hafnium solute at the Σ11[11̄0](113) symmetrical tilt grain boundary in face-centered cubic iridium, solute at the Ir site with the most free volume, 1 atom per 0.86 nm² by r2SCAN meta-GGA (remark: this method missed its lab check) => E_seg relative to a substitutional site in bulk Ir (negative if bound) -0.31 eV